Computed values

1. polar orthorhombic HfO2 (space group Pca2₁), (111) film at +2% biaxial strain, uniform polarization reversal with the polar and spacer layers swapping roles: r2SCAN+rVV10 (remark: not checked against measurements) ferroelectric switching energy barrier 65.1 meV per formula unit, Ps along c (ΔP/2) 48.6 μC/cm², OOP spontaneous polarization 27.7 μC/cm²
2. polar orthorhombic (Pca21) HfO2 with Ca on 3.12% of the cation sites and compensating vacancies on 1.56% of the O sites, (111) film at -2% biaxial strain, one quasi-random Hf31CaO63 cell, uniform polarization reversal with oxygen crossing the cation planes, through Pbcm: DFT (LDA) (remark: the same calculation in r2SCAN+rVV10 missed its lab check; real films switch at far lower fields) intrinsic coercive field from the maximum slope of the switching path, forward 18.9 MV/cm, intrinsic Ec from the steepest slope of the path (backward) 22.3 MV/cm
3. perovskite (SrTiO3)_4 containing 1 substitutional Zr at Ti positions, (110) film clamped to the lattice of SrRuO3, space group P1, pseudocubic axes a ≤ b: DFT-PBEsol (remark: the same calculation in r2SCAN+rVV10 missed its lab check; for one orientation of the dopants; the cell is polar, so this may be a frozen ferroelectric's response; r2SCAN+rVV10 missed a lab check of how strain shifts anatase's soft mode; omits the quantum motion that keeps real SrTiO3 non-polar) soft phonon frequency for polarization along a 131 cm^-1, b-axis soft-mode frequency 46 cm^-1, frequency of the c-polarised soft phonon 94 cm^-1, relative contribution of the soft mode to the lattice dielectric constant along a 0.11, soft-mode share of the b-axis lattice permittivity 0.18, c-axis soft-mode contribution normalized to the c-axis ionic dielectric constant 0.13
4. amorphous In-Ga oxide (In:Ga = 2:1), O atom (bonded to 2 In and 1 Ga; 2.77 Å from the defect) at an O vacancy holding one H (charge +1; as H on metal; the missing O was bonded to 2 In and 1 Ga; nearest metals Ga at 1.9 Å, In at 2.0 Å, In at 2.1 Å, Ga at 3.4 Å and In at 3.6 Å): LAK on r2SCAN geometries (remark: such values missed their lab check; a learned potential made the glass) C_Q (e²qQ/h) of ¹⁷O 5.02 MHz
5. AlN(10-10), with one NH2 on each top Al and one H on each top N, C atom (in C4H10AlO; bonded to 3 H and C; one of 2 alike) of the adsorbed product of the step N-H* + AlMe2(OiPr) → N-AlMe(OiPr)* + CH4, coverage 1.08 per nm²: PBEsol ΔSCF on r2SCAN+rVV10 geometries (remark: not checked against measurements; the product may have lower forms) C 1s core-level shift with respect to C bound to 3 H and one C in gas-phase dimethylaluminum isopropoxide (DMAI) -1.12 eV
6. the aqueous conversion of [Cu(C6H6NO6)(H2O)]²⁻ (roughly tetrahedral, singlet, ligand bound by 1 amine N and 2 carboxyl O) to [Cu(C6H6NO6)]²⁻ (tetrahedral, singlet, ligand bound by 1 amine N and 3 carboxyl O), balanced by liquid water; ligand, in any protonation state: nitrilotriacetate: LC-ωPBE-D3(BJ)/SMD//B3LYP-D4 with no outer waters (remark: not checked against measurements) standard Gibbs energy change (ΔG°, 25 °C) -1.9 kJ/mol
7. amorphous GaZnO_x (Ga/Zn = 1/5), Zn atom (bonded to 4 O; 3.93 Å from the defect) at an O vacancy holding one H (charge -1; as H on metal; the missing O was bonded to 2 Ga and 1 Zn; nearest metals Ga at 1.7 Å, Zn at 1.8 Å, Ga at 2.5 Å, Zn at 3.1 Å and Zn at 3.3 Å): DFT-r2SCAN (remark: such values missed their lab check; a learned potential made the glass; metals trap two of the electrons, and in HSE06 such forms are almost never as stable as charge +1) ⁶⁷Zn C_Q 26.4 MHz, quadrupolar asymmetry 0.59
8. single N-for-O substitution in amorphous-phase InGaZnO4, at an O site originally bonded to Ga at 1.91 Å, In at 2.14 Å, In at 2.26 Å, In at 2.33 Å: DFT-HSE06 (remark: a learned potential made the glass; not checked against measurements, and a related check on crystals missed; one site in one model) reaction energy for filling the oxygen vacancy with ½N2 (charge state 0 → -1, Fermi level at the CBM, negative if favorable) -0.12 eV, reaction energy for filling the oxygen vacancy with ½N2 (charge state +2 → -1, Fermi level at the CBM, negative if favorable) 0.07 eV
9. process e⁻ + Mg(NCO)2 → Mg(NCO) + NCO⁻ (dissociative attachment, gas phase): B2GP-PLYP-D3(BJ)//ωB97X-D3(BJ) (remark: not checked against measurements) thermochemical threshold at 0 K 1.22 eV
10. amorphous Al2O3 with 7.2 OH per nm², W(CO)6 adsorbed on a full inhibitor layer of (dimethylamino)trimethylsilane (bound by SiMe3(NMe2) + H* → SiC3H9* + C2H7N; 2.7 per nm²), less one molecule per cell,, 1.11 nm² cell: r2SCAN+rVV10 (remark: one patch of a glass that a learned potential made; the slab has a lower form) nearest-neighbor distance from the molecule's O to surface H 2.27 Å, vertical position of the precursor's W atom relative to the topmost non-hydrogen atom of the unperturbed layer, positive above 0.0 Å, net molecular charge in the adsorbed state (Bader partitioning) -0.04 e
11. isolated system of one neutral aluminum atom and one neutral rhenium atom, lowest electronic state found, classical scattering by the repulsive part of the potential, by centre-of-mass energy: scalar-relativistic r2SCAN (remark: not checked against measurements) momentum-transfer cross section at 100 eV 3.89 Å², momentum-transfer cross section at 300 eV 2.36 Å², momentum-transfer cross section at 1000 eV 1.22 Å², momentum-transfer cross section at 3000 eV 0.616 Å²
12. polar Pca2₁ phase of Hf0.5Zr0.5O2 with 9.38 cat.% Mn and compensating vacancies on 4.69% of O sites, stress-free, one quasi-random Zr15Hf14Mn3O61 cell: DFT (LDA) (remark: not checked against measurements; the gap is narrow, which makes responses unsure) mean optical dielectric constant 5.46
13. dissociative ionization of gas-phase CH2FCl by electron impact to give CHFCl⁺ + H + 2e⁻: B2GP-PLYP-D3(BJ)//ωB97X-D3(BJ) (remark: this method's mean absolute error is over its lab check's limit) thermochemical threshold at 0 K 12.52 eV
14. dissociative ionization of gas-phase ZnFI by electron impact to give ZnI⁺ + F + 2e⁻: ωB97M-V//ωB97X-D3(BJ) (remark: not checked against measurements) thermochemical threshold at 0 K 13.38 eV
15. gas-phase reaction e + HfOF2 → HfF2 + O⁺ + 2e: PBE0-D3(BJ)//ωB97X-D3(BJ) (remark: not checked against measurements; the spin-orbit correction may lower a closed shell slightly too much) thermochemical threshold at 0 K 20.69 eV
16. Cu_4 cluster on α-cristobalite SiO2(101) functionalized with F at 4.9 per nm², unreacted with the surface: HSE06+D3(BJ)//r2SCAN+rVV10 (remark: the same calculation in r2SCAN+rVV10 missed its lab check) energy of the heaped or upright form less the flat-lying form -0.06 eV